DFT results

formula; space group; system; functional; result
ScGa₂AlN₄; P-42m, no. 111; -0.8% (100) biaxial strain; DFT (PBEsol); volume 11.8 Å³ per atom
K₂BaW₂O₈; R-3m, no. 166; -; DFT (PBEsol); mean electron effective mass 0.50 electron masses
beta-Si₃N₄; -; -2.25% strain along the [11-20] axis, no transverse cell relaxation; DFT-LDA; "energy relative to the unstrained cell 6.758 meV/atom; uniaxial stress, positive in tension -9.422 GPa"
ordered Mg₀.₂₅Hg₀.₇₅Te; P-43m, no. 215; -; DFT (r2SCAN); volume 35.1 Å³ per atom
NaBaTa₂O₆; P4/mmm, no. 123; -; SevenNet-0 (machine-learned potential); bulk modulus 178 GPa
MnCo2Ge; Fm-3m; +1.6% uniaxial strain along [111]; DFT (r2SCAN); lowest optical phonon at the zone centre (negative if imaginary) 206.8 cm⁻¹
Ca₄TeSIBr; P2/m, no. 10; -; DFT (r2SCAN); volume 29.0 Å³ per atom
CsCaP; P4/nmm, no. 129; -; DFT (r2SCAN); calculated band gap 1.91 eV